Simulation summary

| compound | case | functional | work function [eV] |
|---|---|---|---|
| Ge2P2Te | sheet, +1.2% biaxial strain in its plane | DFT-LDA | 5.12 |